DFT results

With ωB97M-V//ωB97X-D3(BJ), we obtain for gaseous Fe(CO)3(thf)⁺ (quartet, cation of: tricarbonyl(tetrahydrofuran)iron) (remark: a ground state's spin is unsure) an electronic spin-state splitting E$_{doublet}$ − E$_{quartet}$ of 0.24 eV.